Formula & Space group & Case & Theory & Remark & Energy of formation [eV] \\
\hline
YAuIn & P31m, No. 157 & neutral Au-on-In antisite defect, 27-atom host supercell, chemical potentials taken from the elemental phases & HSE06 hybrid DFT & doubtful: it includes the strain energy of another functional's geometry & 0.13 \\